Calculated properties

DFT-r2SCAN predicts that LiMn2CuAs2 [P4/nmm, #129] has a K0 of 63 GPa.
r²SCAN+rVV10 predicts that MoTe [P63/m, #176] has a total magnetic moment per atom of 0.00 μB per atom.
DFT-r2SCAN predicts that ZrTiCu2Al2 [I-42d, #122] has a K0 of 117 GPa.
DFT-r2SCAN predicts that Ni5Fe6SiO16 [P2/m, #10] has a K0 of 204 GPa.
r²SCAN+rVV10 gives AgBi2SbO6 [P21/c, #14] a density ρ of 8.16 g/cc, a formation energy ΔEcp relative to the most competing phases of 49 meV/atom and an atomisation energy per atom of 4.09 eV per atom.
AFQMC on the volume (with the RPA's size correction) predicts that KBaAs [F-43m, #216] has an AFQMC equilibrium volume of 39.16 Å³/atom, a ΔV/V (AFQMC − DFT) of -1.1 % and an AFQMC bulk modulus of 24 GPa.
the RPA on the volume (on r²SCAN's orbitals) gives AgZnGaSe3 [Cm, #8] a V_RPA of 23.99 Å³/atom.
DFT-r2SCAN gives BeB2O4 [I-42d, #122] a K0 of 291 GPa.
DFT-HSE06 gives Al2VO4 [C2, #5] a theoretical bandgap energy of 2.17 eV.
DFT-r2SCAN predicts that Ba2Ga2Se5 [C2/c, #15] has an E_form of -1.52 eV per atom.
DFT-r2SCAN gives NiPd9Sn2 [P-3m1] an average volume per atom of 15.4 Å³/atom.
DFT-r2SCAN predicts that GaTcO4 [I41md] has an E_form of -1.75 eV per atom.